Simulation summary

Compound & Case & Method & Remark & Thermochemical threshold energy at 0 K [eV] \\
\hline
the gas-phase dissociative ionization e⁻ + SnMe(NMe2)2 → SnMe(NMe2)⁺ + NMe2 + 2 e⁻ & - & ωB97M-V//ωB97X-D3(BJ) & not checked against measurements & 8.51 \\
electron-impact fragmentation of TiF$_2$ gas into the cation TiF⁺ and the atomic anion F⁻ & - & CCSD(T)//ωB97X-D3(BJ) & not checked against measurements & 10.16 \\
the gas-phase dissociative electron attachment e⁻ + TeO2Cl2 → TeO2Cl⁻ + Cl & - & B2GP-PLYP-D3(BJ)//ωB97X-D3(BJ) & not checked against measurements & -2.31 \\
gas-phase dissociative ionization e⁻ + isoprene → CH2CHCCH2 + CH3⁺ + 2 e⁻ & parent molecule: 2-methyl-1,3-butadiene & ωB97M-V//ωB97X-D3(BJ) & - & 13.55 \\
the gas-phase dissociative electron attachment e⁻ + PH(OH) → P(OH) + H⁻ & - & ωB97M-V//ωB97X-D3(BJ) & not checked against measurements & 2.38 \\
gas-phase dissociative ionization e⁻ + AuMe(C2H4) → Au(C2H4) + CH3⁺ + 2 e⁻ & - & ωB97M-V//ωB97X-D3(BJ) & not checked against measurements & 13.02 \\
the gas-phase dissociative electron attachment e⁻ + IrOCl2 → IrCl2⁻ + O & - & B2GP-PLYP-D3(BJ)//ωB97X-D3(BJ) & not checked against measurements & 1.52 \\
gas-phase dissociative ionization e⁻ + Se(NEtMe)(OH) → Se(OH)⁺ + NEtMe + 2 e⁻ & - & PBE0-D3(BJ)//ωB97X-D3(BJ) & not checked against measurements & 11.26 \\
the gas-phase dissociative electron attachment e⁻ + SeO(OH)2 → SeO(OH) + OH⁻ & - & r2SCAN-D4//ωB97X-D3(BJ) & not checked against measurements & 1.14 \\
the gas-phase dissociative ionization e⁻ + GeH2(py) → GeH(py)⁺ + H + 2 e⁻ & py: pyridine & CCSD(T)//ωB97X-D3(BJ) & not checked against measurements & 8.76 \\
gas-phase dissociative ionization e⁻ + GaH3(PMe3) → GaH2(PMe3)⁺ + H + 2 e⁻ & - & B2GP-PLYP-D3(BJ)//ωB97X-D3(BJ) & not checked against measurements & 8.56 \\
the gas-phase dissociative ionization e⁻ + tBuCHO → CH3C(CH2)(CH3)CHO + H⁺ + 2 e⁻ & parent molecule: 2,2-dimethylpropanal & B2GP-PLYP-D3(BJ)//ωB97X-D3(BJ) & this method's mean absolute error is over its lab check's limit & 17.80 \\
gas-phase ion-pair formation e⁻ + Mo(NtBu)Cl2 → Mo(NtBu)Cl⁺ + Cl⁻ + e⁻ & - & r2SCAN-D4//ωB97X-D3(BJ) & not checked against measurements & 7.98 \\
dissociative ionization of gaseous Sb(CF$_3$)Cl$_2$ by electron impact to give SbCl$_2$ + CF$_3$⁺ + 2 e⁻ & - & r2SCAN-D4//ωB97X-D3(BJ) & not checked against measurements & 11.22 \\
the gas-phase dissociative ionization e⁻ + SiH3(OSiMe3) → SiH2(OSiMe3)⁺ + H + 2 e⁻ & - & PBE0-D3(BJ)//ωB97X-D3(BJ) & not checked against measurements & 10.48 \\
the gas-phase dissociative ionization e⁻ + Si(OH)3(OMe) → Si(OH)2(OMe)⁺ + OH + 2 e⁻ & - & B2GP-PLYP-D3(BJ)//ωB97X-D3(BJ) & not checked against measurements & 12.24 \\